Calculated properties

compound; case; functional; remark; (+2/+1) charge transition level above the VBM of amorphous In2O3 [eV]
near-interface Si_In in an a-HfO2/a-In2O3 stack; a-In2O3 side of interface 1, d = 3.1 Å; r2SCAN meta-GGA; "one site in one model; one charge is only metastable; the glass itself may hold the carrier; includes a wider rearrangement of the stack; the same calculation in HSE06 missed its lab check"; -0.06